DFT results

Task: estimate the HSE06 result for interstitial Ni in m-HfO2 (charge -1, spin 1/2, about C1 symmetry, nucleus: Hf with 7 O at 2.06 to 2.32 Å and 1 Ni at 2.56 Å, 2.56 Å from the atom with the most spin) (remark: hardly checked against measurements for such a metal; this charge is never the stable one; the orbital term is left out, and may be large; the isotropic part lacks core polarization).
Answer: smallest-magnitude principal value of the ¹⁷⁷Hf hyperfine tensor 10.2 MHz, ¹⁷⁷Hf principal hyperfine coupling constant (middle by magnitude) 13.5 MHz and largest-magnitude principal value of the ¹⁷⁷Hf hyperfine tensor 23.0 MHz

Task: estimate the HSE06 result for C on O's site next to interstitial H in HfZrO4 (Pc) (polar orthorhombic phase, Hf and Zr in alternate (001) planes, charge 0, spin 1/2, on the O site with 2 Hf and 1 Zr at a mean 2.11 Å, about C1 symmetry, nucleus: Hf with 6 O at 2.07 to 2.23 Å, 1 C at 2.15 Å and 1 H at 2.54 Å, 2.15 Å from the atom with the most spin) (remark: this charge is never the stable one; the isotropic part lacks core polarization).
Answer: smallest-magnitude principal value of the ¹⁷⁷Hf hyperfine tensor -21.7 MHz, ¹⁷⁷Hf principal hyperfine coupling constant (middle by magnitude) -25.5 MHz and largest-magnitude principal value of the ¹⁷⁷Hf hyperfine tensor -26.2 MHz